DFT results

| crystal | case | functional | remark | Bader charge of H [e] |
|---|---|---|---|---|
| substitutional H on an O site (H_O) in low-density amorphous InGaZnO4 (4.75 g/cm³) | charge state 0, H bonded to Ga (1.56 Å), closest O 2.77 Å away from H | r²SCAN | a learned potential made the glass | -0.40 |